Simulation summary

Within HSE06, a vacant La site (Va_La) in LaBi3Se6 (space group P2_1/m) is found to have a (+/-) thermodynamic transition level above the valence band edge of 0.32 eV, a (+/-) thermodynamic transition level below the conduction band edge of 1.25 eV, a (-/3-) thermodynamic transition level above the valence band edge of 0.58 eV and a (-/3-) thermodynamic transition level below the conduction band edge of 0.99 eV.

Sr vacancy in Ruddlesden-Popper Sr2HfO4 (space group I4/mmm) was studied in r²SCAN with HSE06 band edges (remark: further charges may be stable; The perfect crystal gains by a distortion that a defect or a carrier set off in another calculation, so it is probably unstable at 0 K, and these numbers are for the undistorted form), where its (2+/0) thermodynamic transition level above the valence band edge equals 0.27 eV, its (2+/0) thermodynamic transition level below the conduction band edge equals 5.00 eV, its (0/-) thermodynamic transition level above the valence band edge equals 0.99 eV, its (0/-) thermodynamic transition level below the conduction band edge equals 4.28 eV, its (-/2-) thermodynamic transition level above the valence band edge equals 1.14 eV and its (-/2-) thermodynamic transition level below the conduction band edge equals 4.12 eV.